formula, space group, system, theory, remark, net moment [μB per atom]
Co5Ir3, I-4m2, -, r2SCAN, -, 1.47
Cr2TeO6, -, "(001) film, about 9 Å thick, with Se for the outermost O", PBEsol, -, 0.59
Zr2TiGa2, P4/mbm, "(100) surface, 7.0 Å film", PBEsol, -, 0.39
OsFrF6, R-3, "(11-20) face, 12.1-Å-thick slab", HSEsol, -, 0.38
CdFe4Ta, F-43m, -, vdW-DF-cx, -, 0.97
NiCoFeMn, P3m1, "(11-20) face, 3.7-Å-thick slab", PBEsol, "doubtful: the cells may differ in a second way, such as a distortion that only some of them made, so their differences needn't come from the stated change", 2.28
Co2IrHf2, P4/mbm, "(100) face, 9.9-Å-thick slab", LDA, -, 0.21
CoTi2, I4/mmm, "(101) face, 11.3-Å-thick slab", r2SCAN, -, 0.22